Formula  Case  Functional  Remark  Core-level Ir 4f7/2 binding energy (from the Fermi level, calibrated to one measured line) [eV]  Core-level Ir 4f7/2 binding-energy shift (relative to the substrate's own line) [eV]  Initial-state part of the Ir 4f7/2 shift (relative to the substrate's own line) [eV]  Final-state (screening) part of the Ir 4f7/2 shift (relative to the substrate's own line) [eV]
Ir(111), with a quarter layer of O in fcc hollows (2×2)  surface Ir atom (bonded to 9 Ir, and to Cl of the adsorbate; 1.2 Å below the adsorbate-free surface's top heavy atom) beside intact adsorbed SiMe3Cl, coverage 0.98 per nm²  r²SCAN ΔSCF on r²SCAN+rVV10 geometries  its lab check passed, but had no case like this; at best metastable, as a reacted form is lower  60.33  -0.48  -0.49  0.01